Computed values

Task: estimate the DFT (r2SCAN) result for the Mo-O pair (Mo on Ru's site and interstitial O) in Ru (P63/mmc) (96-site supercell, 2.78 Å apart, sharing 3 host neighbours, O beside 4 Ru) (remark: not checked against measurements).
Answer: binding energy (positive if they attract) -0.005 eV

Q: What does r2SCAN+rVV10 give for the reaction Zr-O + NH3 → Zr-NH2 + H-O of one molecule with one Zr-O bond in non-crystalline Zr2Al2O7 (one representative 2.17 Å bond, the attacked zirconium having 7 O neighbours and the leaving O having 1 Al and 2 Zr neighbours at 97° and 107° from the bond, pre-reaction complex) (remark: a learned potential made the glass; other bonds change too)?
A: The distance from the attacked Zr to the leaving O is 2.22 Å, the distance from the attacked Zr to the molecule's N is 4.40 Å, the distance from the molecule's N to the transferred H is 1.02 Å and the distance from the leaving O to the transferred H is 3.69 Å.

Task: estimate the r2SCAN+rVV10 result for a substrate-free HfO2 film with a thickness of 2 cation layers, cut parallel to the (001) plane of the polar Pca21 crystal (top and bottom surfaces each with 2 adsorbed H2O per 26 Å² cell, polar direction c) (remark: not checked against measurements; it may have no barrier to the lower form; sensitive to the arrangement of H; only metastable; the k-mesh can miss a band edge).
Answer: electron affinity (from the bulk band edge, polarization's positive face) 0.48 eV and electron affinity (from the bulk band edge, polarization's negative face) 0.87 eV

Task: estimate the hybrid DFT (HSE06) result for interstitial C near the interface of SiO2 on 4H-SiC(11-20) (1.3 Å into the amorphous SiO2 from interface 2, bonded to 1 C + 1 H + 1 O + 1 Si at charge +2, bonded to 1 O + 2 Si at charge -2) (remark: one site in one model; the defect moves or rebonds away from this site).
Answer: net spin moment (charge state +2) 0.00 μB, length of the C atom's shortest bond, to H (charge state +2) 1.088 Å and intrinsic atomic orbital (IAO) charge of the C atom (charge state +2) -0.24 e

Q: What does DD-r2SCAN + one-dimensional multiphonon theory with HSE06 coupling give for the V(Ga)–Ca(Ga) center in gallium nitride (GaN) (total magnetic moment 1 μB for q = -1 and 2 μB for q = -2, metastable configuration at q = -2) (remark: one charge is never the lowest (negative U); the pair isn't bound at some charges; such values missed their lab check badly, and real capture can be far faster)?
A: The direct multiphonon capture cross-section at 300 K (electron capture at charge -1) is 7.3e-17 cm².

Q: What does hybrid DFT (HSE06) give for the C(i)–C(i) center in 4H-silicon carbide (total magnetization (μB): 1 for q = +1, 0 for q = 0) (remark: such values missed their lab check)?
A: The relaxation energy (charge +1, from the geometry of charge 0) is 0.45 eV, the Huang Rhys factor (charge +1, from the geometry of charge 0) is 5.7, the effective phonon energy (charge +1, along the +1/0 configuration coordinate) is 72 meV, the relaxation energy (charge 0, from the geometry of charge +1) is 0.51 eV, the Huang Rhys factor (charge 0, from the geometry of charge +1) is 6.0 and the effective phonon energy (charge 0, along the +1/0 configuration coordinate) is 80 meV.

Q: What does DD-RSH-CAM give for Er on Ca's site in CaF2 (Fm-3m) (remark: a lower state may be missing; a further charge may be stable; this method missed its lab check)?
A: The highest stable charge is 1 e and the lowest stable charge is -1 e.

Q: What does optB88-vdW on rev-vdW-DF2 geometries give for an ordered monolayer of the alkyne C20H38 (R-C≡CH → RCC* + ½ H2, R = octadecyl) on Ir(111) (clean surface) (2-molecule cell, 4.49 molecules/nm²) (remark: not checked against measurements; noisy by about 0.05 eV)?
A: The work function of the uncoated surface is 5.77 eV.

Q: What does HSE06 on r2SCAN geometries give for an O atom (neighbours Ga at 1.91 Å (which has 5 O), Ga at 1.96 Å (5 O), Ga at 1.99 Å (5 O); 2.78 Å from the defect) at interstitial H (charge -1; as H on metal; nearest metals Ga at 1.5 Å, Ga at 2.5 Å, Ga at 2.8 Å, Ga at 3.0 Å and Ga at 3.2 Å) in amorphous Ga2O3 (remark: such values missed their lab check; a learned potential made the glass; usually not the lowest form at this charge; includes a lasting rearrangement of the glass)?
A: The quadrupole coupling C_Q of ¹⁷O is 4.13 MHz and the field-gradient asymmetry η is 0.61.

Task: estimate the PBEsol on HSE06 geometries result for Al on Zr's site next to Ta on Zr's site in monoclinic ZrO2 (P21/c) (charge +1, spin 1/2, about C1 symmetry, nucleus: Ta with 7 O at 1.95 to 2.26 Å, part of the defect, 4.04 Å from the atom with the most spin) (remark: transition-metal guests' couplings missed their lab check; a lower, rearranged state exists; the isotropic part lacks core polarization).
Answer: axial ¹⁸¹Ta hyperfine coupling b (A∥ = a + 2b) 0.26 MHz

Task: estimate the r2SCAN+rVV10 result for the reaction O-W(NtBu)2(NMe2)* + H2O + H2O → O-W(NtBu)2(OH)* + HNMe2 + H2O (co-reactant's ligand exchange; following O-H* + W(NtBu)2(NMe2)2 → O-W(NtBu)2(NMe2)* + HNMe2; the grafted W is bonded to one O of the surface) on hydroxylated α-cristobalite SiO2(101) (single silanols, 4.9 OH/nm²) (A_cell = 1.63 nm²) (remark: not checked against measurements).
Answer: co-adsorption energy of both molecules before reaction (negative if bound) -0.64 eV, reaction energy (from the separated reactants to the separated products) 0.09 eV, reaction energy (from the separated reactants to the separated products, at the best site found) -0.02 eV, reaction energy (from the separated reactants to the adsorbed products, before desorption) -1.46 eV and desorption energy of both gaseous products 1.56 eV

Task: estimate the harmonic transition-state theory on rev-vdW-DF2 result for the reaction Rh(hfac)(CO)2* + H* → Rh(CO)2* + Hhfac* on Rh(211) (Hhfac: hexafluoroacetylacetone (enol), hfac: hexafluoroacetylacetonate) (remark: this method missed its lab check on barriers; only an estimate, as no saddle converged).
Answer: log10 of the forward rate constant in s⁻¹ (200 °C, per site at unit coverages) 4.4, log10 of the forward rate constant in s⁻¹ (300 °C, per site at unit coverages) 5.9, log10 of the forward rate constant in s⁻¹ (400 °C, per site at unit coverages) 7.0 and log10 of the backward rate constant in s⁻¹ (300 °C, per site at unit coverages) 5.2

Q: What does rev-vdW-DF2 with HSE06 band edges give for Pb(Al) in monoclinic ordered In0.125Al0.875N (Cm, no. 8) (ordered alloy, Wyckoff position 2a, coordinated by 4 N at an average distance of 1.91 Å, chemical potentials referenced to the elemental phases) (remark: not checked against measurements)?
A: The formation energy with Fermi level in mid gap is 5.79 eV and the most stable charge with Fermi level in mid gap is 1 e.

Task: estimate the PBEsol on HSE06 geometries result for the H(i)–H(i) center in cubic yttrium oxide (charge +1, spin 1/2, about C1 symmetry, nucleus: Y with 6 O at 2.28 to 2.30 Å and 1 H at 2.44 Å, 2.44 Å from the atom with the most spin) (remark: this charge is never the stable one).
Answer: net spin on the atom (in its Voronoi cell) 0.001 electrons

Q: What does RPBE on r2SCAN geometries give for Re diffusion via vacancies in orthorhombic zirconium disilicide (ZrSi2) (Cmcm, no. 63) (on Zr's site, paired with a Zr vacancy, axes c < a < b) (remark: not checked against measurements; an upper bound; activation energies built on it missed their lab check)?
A: The migration barrier (along [100]) is 3.83 eV, the upper bound on the migration barrier (within the (010) plane) is 4.12 eV and the top of the highest hop in which the guest moves (above the lowest guest-vacancy pair) is 3.27 eV.

Task: estimate the DFT (r2SCAN) result for Si on Ge's site next to interstitial O in diamond-cubic Ge (Fd-3m) (at the measured lattice, charge 0, Cs symmetry, local vibrational mode: the 2nd highest of 4).
Answer: harmonic wavenumber 497 cm-1, harmonic wavenumber (64-site cell, one k-point) 492 cm-1, harmonic wavenumber (³⁰Si in place of ²⁸Si at the defect's Si) 489 cm-1 and harmonic wavenumber (¹⁸O in place of ¹⁶O at the defect's O) 489 cm-1

Q: What does r2SCAN+rVV10 give for (La, W) co-doped anatase TiO2 (2 La_Ti + 1 W_Ti in 8 f.u.) (most stable arrangement identified, P1 cell fully relaxed at 0 GPa, ideal anatase axis convention with a ≤ b) (remark: not checked against measurements; the anatase cell is probably only metastable; the anatase cell is partly reconstructed; another form of the cell is lower in this method)?
A: The largest deviation of a cell angle from 90° is 11.5 degrees.

Q: What does transition-state theory with Eckart tunneling on CCSD(T)//ωB97X-D3(BJ) give for the gas-phase oxygen atom transfer reaction RhH(CO)3 + N2O → RhH(O)(CO)3 + N2 (remark: the same calculation in ωB97M-V missed its lab check on rates; part of the path wasn't followed, so the barrier may be higher; a far lower saddle may exist; its basis overbinds saddles with such heavy atoms, so the barrier is probably too low)?
A: The log10 of the rate constant in cm³ molecule⁻¹ s⁻¹ (100 °C, high-pressure limit) is -37.0, the log10 of the rate constant in cm³ molecule⁻¹ s⁻¹ (200 °C, high-pressure limit) is -31.8, the log10 of the rate constant in cm³ molecule⁻¹ s⁻¹ (300 °C, high-pressure limit) is -28.4 and the log10 of the rate constant in cm³ molecule⁻¹ s⁻¹ (400 °C, high-pressure limit) is -26.0.

Q: What does HSE06//r2SCAN+rVV10 give for AlN(0001), with three F for every four top Al atoms, after replacing 6.0 N per nm² by 3 F each (1.00 nm² cell) (remark: a rebuilt layer, which a real surface needn't reach; the polar slab has an unscreened field)?
A: The shift of the vacuum level from the unmodified surface (against the potential deep in the slab) is 0.06 eV.

Q: What does PBEsol on rescaled r2SCAN geometries give for an isolated 1.75 nm thick (100) slab of cubic cobalt monosilicide (CoSi) (P2_13, no. 198) (32-atomic-layer slab, both sides Co/Si-terminated and cleaved 0.87 Å above the next Co/Si plane, top side covered by an ordered F overlayer (5.2 atoms nm⁻²), at 300 K, current parallel to the more conductive in-plane <100> axis) (remark: not checked against measurements; functionals differ widely on its moments)?
A: The ballistic conductance per width (Fermi level shifted by -0.2 eV) is 5.73 G₀/nm, the ballistic conductance per width (Fermi level shifted by -0.1 eV) is 4.34 G₀/nm, the ballistic conductance per width (Fermi level shifted by +0.1 eV) is 4.44 G₀/nm and the ballistic conductance per width (Fermi level shifted by +0.2 eV) is 4.40 G₀/nm.

Q: What does ωB97M-V/SMD//B3LYP-D4 give for aqueous-phase scission of the indium–nitrogen bond in In(OH)2(H2O)-NH2 (a molecular model for InN) by HBr (3 more waters included explicitly, 1 mol dm⁻³ etchant with its components already associated, metal first takes up the new ligand) (remark: this method missed its lab check; includes the metal's uptake of water; the metal may hold too few waters)?
A: The Gibbs energy of the reactant complex relative to the separated reactants (25 °C) is -66.1 kJ/mol, the Gibbs energy of the intermediate relative to the separated reactants (with the bond whole and a new group other than water on the metal, 25 °C) is -78.6 kJ/mol and the Gibbs energy of the product complex relative to the separated reactants (25 °C) is -57.6 kJ/mol.

Q: What does RPBE//r2SCAN+rVV10 give for the etch step (*N)SiF3 + HF(g) → *NH + SiF4(g) (HF breaking the last Si-N back bond, with a neighbouring group of the surface as the proton's relay; once the site has reacted with 2 HF; the site also has a dative bond to *NH2) on amorphous Si3N4 substrate covered with NH2 at 4.3 per nm² and NH at 4.3 per nm² (initial d(Si–F) = 1.61, 1.61 and 1.63 Å, d(Si–N) = 1.73 and 2.15 Å at the reacting Si, 1.73 Å bond cleaved, 1.16 nm² supercell) (remark: not checked against measurements; its edge-sharing tetrahedra may be unusually reactive; one patch of a glass that a learned potential made; one site of one small amorphous model; the surface is metastable, as it has a lower form)?
A: The reaction energy (from the separated reactants to the separated products) is -1.09 eV, the reaction energy (from the separated reactants to the adsorbed products, before desorption) is -1.00 eV and the desorption energy of the gaseous product is -0.08 eV.

Task: estimate the rev-vdW-DF2 result for AlBrCl adsorbed on Al-terminated D023-ZrAl3(110).
Answer: net Bader charge on the adsorbate -0.72 e, work function change on adsorption (one adsorbate per 1.47 nm²) 0.23 eV and highest harmonic wavenumber of the adsorbate 401 cm-1

Q: What does DFT (r2SCAN) give for monoclinic (P21/c) HfO2 with Sc on 9.38% of the cation sites and P on 9.38% of the cation sites (stress-free, one quasi-random Hf26Sc3P3O64 cell) (remark: not checked against measurements)?
A: The energy relative to the polar Pca21 phase is -42.3 meV per formula unit.